Computed values

crystal  case  method  remark  result
β-Si₃N₄(0001) (OH: 6.0 nm⁻², NH: 6.0 nm⁻²)  etch step (*N)Si(OH)3 + H2O(g) + H2O(g) → *NH + H2O(g) + Si(OH)4(g) (H2O breaking the last Si-N back bond, with a second H2O as the proton's relay; once the site has reacted with 2 H2O), in-plane cell area of 1.50 nm²  RPBE//r2SCAN+rVV10  not checked against measurements; the reference surface relaxed to a lower form; the surface is metastable, as it has a lower form  pre-reaction coadsorption energy of the two molecules (negative values indicate binding) -0.54 eV; E_rxn (non-interacting products minus non-interacting reactants) -0.74 eV; reaction energy before product desorption (relative to isolated reactants) -0.91 eV; product desorption energy (total for both gas molecules) 0.16 eV
hydroxylated ZrO₂(1̄11) (monoclinic) bearing 2.3 terminal OH/nm², 2.3 bridging OH/nm² and 2.3 H₂O/nm²  etch step *Zr + *OH + HF(g) + HF(g) → *Zr-F + HF(g) + H2O(g) (HF turning OH into H2O, with a second HF as the proton's relay), in-plane cell area of 1.33 nm²  RPBE//r2SCAN+rVV10  not checked against measurements  pre-reaction coadsorption energy of the two molecules (negative values indicate binding) -0.69 eV; E_rxn (non-interacting products minus non-interacting reactants) -0.57 eV
amorphous Si2N2O with 1.7 NH2, 3.4 OH and 3.4 NH per nm²  etch step (*N)(*O)2Si(NH2) + HF(g) + H2O(g) → (*N)(*O)SiF(NH2) + *OH + H2O(g) (HF breaking the Si-O back bond, with H2O as the proton's relay), at the Si that starts bonded to O at 1.63, O at 1.64, N at 1.71 and N at 1.72 Å, whose 1.63 Å bond breaks, 1.18 nm² cell  HSE06-D3(BJ)//r2SCAN+rVV10  not checked against measurements; one patch of a glass that a learned potential made; one site of one small amorphous model; the surface is metastable, as it has a lower form  pre-reaction coadsorption energy of the two molecules (negative values indicate binding) -1.60 eV; reaction energy from separated reactants to separated products at the most favorable site found -0.61 eV
hydrogen-terminated 4H-SiC(0001) with one Si-H bond per top-layer Si atom  etch step (*C)2Si(OH)2 + H2O(g) + H2O(g) → (*C)Si(OH)3 + *CH + H2O(g) (H2O breaking the Si-C back bond, with a second H2O as the proton's relay; once the site has reacted with 1 H2O), in-plane cell area of 0.98 nm²  r2SCAN+rVV10  not checked against measurements; on the hexagonally stacked one of this polytype's two terraces  pre-reaction coadsorption energy of the two molecules (negative values indicate binding) -1.02 eV; E_rxn (non-interacting products minus non-interacting reactants) -0.58 eV; reaction energy before product desorption (relative to isolated reactants) -1.09 eV; E_des of the gaseous product 0.51 eV
amorphous SiO₂ bearing 2.1 trimethylsiloxy groups and 2.1 OH groups per nm²  etch step (*O)3Si(OH) + HF(g) + HF(g) → (*O)3SiF + HF(g) + H2O(g) (HF replacing OH, with a second HF as the proton's relay), initial d(Si-O) = 1.60, 1.61, 1.62, 1.65 Å at the reacting Si, 1.62 Å bond broken, cell area 1.45 nm²  HSE06-D3(BJ)//r2SCAN+rVV10 with a ωB97M-V cluster correction  not checked against measurements; one patch of a glass that a learned potential made; one site of one small amorphous model  pre-reaction coadsorption energy of the two molecules (negative values indicate binding) -0.98 eV; E_rxn (non-interacting products minus non-interacting reactants) -0.09 eV; reaction energy before product desorption (relative to isolated reactants) -0.90 eV; product desorption energy (total for both gas molecules) 0.82 eV
hydroxylated α-Al2O3(1-102), with 4.1 terminal OH and 4.1 bridging OH per nm²  etch step *Al + *OH + HF(g) + H2O(g) → *Al-F + H2O(g) + H2O(g) (HF turning OH into H2O, with H2O as the proton's relay), 1.22 nm² cell  HSE06-D3(BJ)//r2SCAN+rVV10  not checked against measurements  pre-reaction coadsorption energy of the two molecules (negative values indicate binding) -2.65 eV; E_rxn (non-interacting products minus non-interacting reactants) -0.51 eV; reaction energy before product desorption (relative to isolated reactants) -4.12 eV; product desorption energy (total for both gas molecules) 3.61 eV
Si0.5Ge0.5(100), with OH on each dimer's Si and H on its Ge, on alternate sides of the row  etch step (*Ge)2(*GeH)Si(OH) + HF(g) + HF(g) → (*Ge)(*GeH)SiF(OH) + *GeH + HF(g) (HF breaking the Si-Ge back bond, with a second HF as the proton's relay), at the Si that starts bonded to O at 1.66, Ge at 2.39, Ge at 2.39 and Ge at 2.46 Å, whose 2.39 Å bond breaks, 1.22 nm² cell  HSE06-D3(BJ)//r2SCAN+rVV10  not checked against measurements; one random arrangement of the alloy  pre-reaction coadsorption energy of the two molecules (negative values indicate binding) -1.29 eV; E_rxn (non-interacting products minus non-interacting reactants) -0.52 eV; reaction energy from separated reactants to separated products at the most favorable site found -0.68 eV; reaction energy before product desorption (relative to isolated reactants) -0.82 eV
H-terminated Si(110) (one H per surface Si atom)  etch step (*Si)(*SiH)2SiF + HF(g) + H2O(g) → (*Si)(*SiH)SiF2 + *SiH2 + H2O(g) (HF breaking the Si-Si chain bond, with H2O as the proton's relay), in-plane cell area of 1.25 nm²  r2SCAN+rVV10  not checked against measurements  pre-reaction coadsorption energy of the two molecules (negative values indicate binding) -0.84 eV; E_rxn (non-interacting products minus non-interacting reactants) -0.42 eV; reaction energy before product desorption (relative to isolated reactants) -0.61 eV; E_des of the gaseous product 0.19 eV
hydroxyl-covered β-phase Ga₂O₃(010), terminal OH 5.8 nm⁻², bridging OH 5.8 nm⁻²  etch step *Ga + *OH + HCl(g) + H2O(g) → *Ga-Cl + H2O(g) + H2O(g) (HCl turning OH into H2O, with H2O as the proton's relay), in-plane cell area of 1.37 nm²  HSE06-D3(BJ)//r2SCAN+rVV10  not checked against measurements  pre-reaction coadsorption energy of the two molecules (negative values indicate binding) -1.15 eV; E_rxn (non-interacting products minus non-interacting reactants) -0.07 eV; reaction energy from separated reactants to separated products at the most favorable site found -0.70 eV; reaction energy before product desorption (relative to isolated reactants) -1.94 eV
H-terminated Ge(111) (one H per surface Ge atom)  etch step (*Ge)SiH3 + HF(g) + H2O(g) → *GeH + H2O(g) + SiH3F(g) (HF breaking the last Si-Ge back bond, with H2O as the proton's relay), in-plane cell area of 1.25 nm²  HSE06-D3(BJ)//r2SCAN+rVV10 with a CCSD(T) cluster correction  not checked against measurements  pre-reaction coadsorption energy of the two molecules (negative values indicate binding) -0.59 eV; E_rxn (non-interacting products minus non-interacting reactants) -0.80 eV; reaction energy before product desorption (relative to isolated reactants) -1.23 eV; product desorption energy (total for both gas molecules) 0.44 eV